First-principles data

## bare W(110), W atom (in Cl3W; bonded to 3 Cl, and to 3 W of the surface) of reacted WCl5 (split into Cl3W (on W) and 2 × Cl (on W)), coverage 0.88 per nm²
RPBE ΔSCF on r2SCAN+rVV10 geometries results
remark: its lab check passed, but had no case like this; other products may be lower; less sure for a transition metal in a compound
binding energy E_b of the tungsten 4f7/2 level with respect to the Fermi energy after calibration to one experimental line: 31.40 eV
XPS chemical shift of W 4f7/2 from the substrate component: 0.01 eV